DFT results

## (110) Cu4 Mo1 Pt5 surface (P4/mmm), 5.8 Å thin film
r²SCAN results
electronic density of states near the Fermi level (within about 0.2 eV): 0.752 states/eV per atom

## (010) Br3 K2 Tl1 surface (Immm), 13.1 Å thin film
GGA-PBEsol results
computed E$_{g}$ (direct): 3.780 eV